First-principles data

AgHg2InS4 [I-42m]; DFT (r2SCAN); crystallographic density Dx 6.17 g/cm3; E_compound − E_competing phases 17 meV per atom; cohesive energy (E_coh) 2.64 eV per atom
Co2AlGe [No. 225]; DFT (r2SCAN); crystallographic density Dx 7.85 g/cm3; E_compound − E_competing phases 56 meV per atom; cohesive energy (E_coh) 4.50 eV per atom; density of states at the Fermi energy 0.27 per eV per atom
RuBe3 [No. 59]; DFT (r2SCAN); crystallographic density Dx 5.80 g/cm3; E_compound − E_competing phases -33 meV per atom; cohesive energy (E_coh) 4.82 eV per atom; density of states at the Fermi energy 0.06 per eV per atom
Zr5O2S8 [C2/m]; r²SCAN+rVV10; crystallographic density Dx 3.94 g/cm3; cohesive energy (E_coh) 6.18 eV per atom
ThMg3Ru4 [No. 166]; DFT (r2SCAN); crystallographic density Dx 8.98 g/cm3; E_compound − E_competing phases 157 meV per atom; cohesive energy (E_coh) 4.60 eV per atom; density of states at the Fermi energy 0.94 per eV per atom
4H-InSb [No. 186]; r²SCAN+rVV10; crystallographic density Dx 5.67 g/cm3; E_compound − E_competing phases -180 meV per atom; cohesive energy (E_coh) 2.92 eV per atom; vs experiment: InSb (F-43m): cohesive energy 523 kJ/mol (298 K, enthalpy of atomization at 25 C); InSb (cubic, F-43m): density 5.78 g/cm³
Y15Bi4Mg5AsSe15 [No. 123]; r²SCAN+rVV10; crystallographic density Dx 5.85 g/cm3; E_compound − E_competing phases 133 meV per atom; cohesive energy (E_coh) 4.80 eV per atom; density of states at the Fermi energy 0.33 per eV per atom
Os2IrSi4 [No. 88]; DFT (r2SCAN); crystallographic density Dx 11.06 g/cm3; E_compound − E_competing phases 153 meV per atom; cohesive energy (E_coh) 6.38 eV per atom; density of states at the Fermi energy 0.55 per eV per atom
Si2OS3 [No. 162]; DFT (r2SCAN); crystallographic density Dx 2.11 g/cm3; E_compound − E_competing phases 47 meV per atom; cohesive energy (E_coh) 4.79 eV per atom
Al2Si7C7N2 [No. 36]; DFT (r2SCAN); crystallographic density Dx 3.23 g/cm3; E_compound − E_competing phases 18 meV per atom; cohesive energy (E_coh) 6.28 eV per atom
Al4Si3O12 [No. 98]; DFT (r2SCAN); crystallographic density Dx 3.59 g/cm3; E_compound − E_competing phases 99 meV per atom; cohesive energy (E_coh) 6.37 eV per atom
Chevrel Mo3Se4; r²SCAN+rVV10; crystallographic density Dx 6.70 g/cm3; cohesive energy (E_coh) 4.71 eV per atom; density of states at the Fermi energy 0.648 per eV per atom; vs experiment: density 6.81 g/cm³ (rhombohedral Chevrel phase)
HfMo6S8 [No. 148]; DFT (r2SCAN); crystallographic density Dx 6.45 g/cm3; E_compound − E_competing phases 44 meV per atom; cohesive energy (E_coh) 5.15 eV per atom
KAl2GeAs [No. 164]; r²SCAN+rVV10; crystallographic density Dx 3.32 g/cm3; E_compound − E_competing phases -20 meV per atom; cohesive energy (E_coh) 3.54 eV per atom
Sb5Te4 [No. 164]; r²SCAN+D4; crystallographic density Dx 6.53 g/cm3; E_compound − E_competing phases 60 meV per atom; density of states at the Fermi energy 0.47 per eV per atom
CsRb2Ag2GaSeS3 [No. 14]; r²SCAN+rVV10; crystallographic density Dx 4.07 g/cm3; E_compound − E_competing phases 46 meV per atom; cohesive energy (E_coh) 3.33 eV per atom